Simulation summary

ordered Ge₀.₅Sn₀.₅Se₂, free-standing 2D crystal; PBEsol (remark: without LO-TO splitting); highest Γ-point phonon frequency 284 1/cm
NbMo₂WSe₈ (space group Pmm2, orthorhombic); r²SCAN+D3(BJ); volume 20.8 Å³/atom
Ag3In4 (space group I4/mmm); LDA; E_form 0.00 eV atom⁻¹
α-beryllium chloride; r²SCAN+D3(BJ); lowest optical phonon frequency at Γ (imaginary shown as negative) 75.69 1/cm
ordered TiS₁.₇₅Se₀.₂₅ (space group Pm, monoclinic); PBE; D(E) averaged from about 0.4 eV below to about 0.4 eV above EF 0.232 states/eV per atom
TiW (space group P21/m); LDA; D(E) averaged from about 0.2 eV below to about 0.2 eV above EF 1.183 states/eV per atom; mean Fermi speed 3.419 10⁵ m/s
tetragonal zirconia, -0.75% [110] uniaxial strain; PBE; strain energy Es 0.848 meV per atom; uniaxial stress (+ tensile, − compressive) -2.973 GPa
GeSnO₃ (space group Amm2, orthorhombic); PBE; conduction-band effective mass 0.36 m0